r2SCAN+rVV10 run on initially clean m-HfO2(-111) with an adsorbed HF density of 6.9 × 10¹⁴ cm⁻², surface area of 1.31 nm² per cell (remark: a rebuilt layer, which a real surface needn't reach; from a provisional projection) finished: mean ICOHP of the intact back bonds to Hf before the modification (surface O bonded to 1 H of the added atoms) = -4.36 eV, mean ICOHP of the intact back bonds to Hf after the modification (surface O bonded to 1 H of the added atoms) = -3.21 eV